Calculations on a regular O atom (as a self-trapping site) near the interface of amorphous HfO2 on amorphous In3GaZn2O8 (1.3 Å into the amorphous In3GaZn2O8 from interface 1, at a site bonded to 1 Hf + 2 In) with HSE06 (remark: one site in one model; one charge is only metastable; the glass itself may hold the carrier; this method missed its lab check) yield an ε(+1/0) − E_VBM, a-In3GaZn2O8 of -0.07 eV, an energy from the +1/0 transition level up to the amorphous In3GaZn2O8 CBM of 2.33 eV, an ε(+1/0) − E_VBM, a-HfO2 of 0.30 eV and an energy from the +1/0 transition level up to the amorphous HfO2 CBM of 5.26 eV.